First-principles data

SrZn2As2 (space group P-3m1), on the lattice of SrMn2As2 by GGA-PBE -> theoretical smallest direct gap 0.588 eV